Simulation summary

* the transition state of the gas-phase silylation Rh(hfac)(CO)2 + SiHCl3 → Rh(SiCl3)(CO)2 + Hhfac, singlet path, step 1 of 2; Hhfac: hexafluoroacetylacetone (enol), hfac: hexafluoroacetylacetonate: ωB97X-D3(BJ) absolute value of the imaginary frequency 128 cm^-1, length of the extra rhodium-hydrogen bond connecting the two reaction partners 1.81 Å, Rh-H Mayer bond order (extra bond between the reactants) 0.36, net charge of the first reactant fragment from Hirshfeld population analysis 0.07 e
* first-order saddle point along the gas-phase silylation pathway from ZrCl4 + Si2Cl6 to Zr(SiCl3)Cl3 + SiCl4, reaction path with spin multiplicity 1: ωB97X-D3(BJ) absolute value of the imaginary frequency 113 cm^-1, Zr–Cl bond length for the shorter additional bond between the two reactants 2.73 Å, MBO(Zr–Cl) for the shorter additional inter-reactant bond 0.38, length of the longer additional bond between the reactants (Zr-Cl) 2.79 Å, Zr–Cl Mayer bond order (longer extra bond linking the reactants) 0.32, length of the extra zirconium-silicon bond connecting the two reaction partners 3.13 Å
* gas-phase IrCl3 + HI → IrHCl3I oxidative addition transition state, along the triplet reaction path: ωB97X-D3(BJ) absolute value of the imaginary frequency 620 cm^-1, net charge of the first reactant fragment from Hirshfeld population analysis -0.24 e, net spin population on the first reactant fragment 2.00
* activated complex of the bimolecular gas-phase abstraction in which ScCl3 and GeH3 react to form ScCl2 and GeH3Cl, along the doublet reaction coordinate: ωB97X-D3(BJ) absolute value of the imaginary frequency 124 cm^-1, length of the extra scandium-germanium bond connecting the two reaction partners 3.07 Å, Sc-Ge Mayer bond order (extra bond between the reactants) 0.27, net charge of the first reactant fragment from Hirshfeld population analysis -0.30 e, net spin population on the first reactant fragment 0.83
* transition state of the gas-phase oxidative addition Ru(acac)2(CO) + HI → RuH(acac)2I(CO), singlet path, step 1 of 2; acac: acetylacetonate: ωB97X-D3(BJ) absolute value of the imaginary frequency 556 cm^-1, net charge of the first reactant fragment from Hirshfeld population analysis -0.13 e
* transition state of the gas-phase reaction HfCp2Cl2 + Si(NH2)4 → Hf(NH2)CpCl2 + Si(NH2)3(cyclo[CHCHCHCHCH]), singlet path; second reactant: a molecular model of an amino group; surface modeled: silicon nitride: ωB97X-D3(BJ) (remark: another of the model's groups binds in the highest saddle, which may lie too low) absolute value of the imaginary frequency 142 cm^-1, length of the extra hafnium-silicon bond connecting the two reaction partners 2.95 Å, Hf-Si Mayer bond order (extra bond between the reactants) 0.15, length of the extra hafnium-nitrogen bond connecting the two reaction partners 2.32 Å, Hf-N Mayer bond order (extra bond between the reactants) 0.56, net charge of the first reactant fragment from Hirshfeld population analysis -0.20 e
* transition state of the gas-phase ligand exchange TaCp(CO)4 + AlH3 → TaH(CO)4 + AlH2Cp, step 1 of 2 on the singlet surface: ωB97X-D3(BJ) absolute value of the imaginary frequency 128 cm^-1, length of the extra tantalum-aluminum bond connecting the two reaction partners 2.99 Å, Ta-Al Mayer bond order (extra bond between the reactants) 0.17, net charge of the first reactant fragment from Hirshfeld population analysis 0.14 e
* the transition state of the gas-phase ligand exchange Mo(CH2CHCH2)Cp(CO)2 + SiCl4 → MoCpCl(CO)2 + SiCl3CH2CHCH2, singlet path: ωB97X-D3(BJ) absolute value of the imaginary frequency 117 cm^-1, length of the extra carbon-chlorine bond connecting the two reaction partners 2.54 Å, C-Cl Mayer bond order (extra bond between the reactants) 0.24, net charge of the first reactant fragment from Hirshfeld population analysis 0.43 e
* the transition state of the gas-phase protolysis W(NH2)2Cl4 + NH3 → W(NH2)3Cl3 + HCl, singlet path, step 2 of 2: ωB97X-D3(BJ) absolute value of the imaginary frequency 557 cm^-1, net charge of the first reactant fragment from Hirshfeld population analysis -0.12 e
* transition structure for formation of TaClI4 and TiCl3I via gas-phase ligand exchange of TaI5 with TiCl4, step 2 of 2 on the singlet surface: ωB97X-D3(BJ) absolute value of the imaginary frequency 28 cm^-1, length of the extra iodine-titanium bond connecting the two reaction partners 2.79 Å, I-Ti Mayer bond order (extra bond between the reactants) 0.66, net charge of the first reactant fragment from Hirshfeld population analysis 0.19 e
* the transition state of the gas-phase protolysis SiF3OH + H2O → SiF2(OH)2 + HF, singlet path: ωB97X-D3(BJ) absolute value of the imaginary frequency 708 cm^-1, net charge of the first reactant fragment from Hirshfeld population analysis -0.21 e
* the transition state of the gas-phase protolysis Ni(CH2CHCH2)Cp + HN(CH3)2 → Ni(N(CH3)2)Cp + CH3CHCH2, triplet path: ωB97X-D3(BJ) absolute value of the imaginary frequency 1354 cm^-1, net charge of the first reactant fragment from Hirshfeld population analysis 0.04 e, net spin population on the first reactant fragment 1.86